formula; space group; method; calculated minimum direct band gap [eV]
orthorhombic As₃Cd₂CsMg₂; Pmmm; r²SCAN; 1.066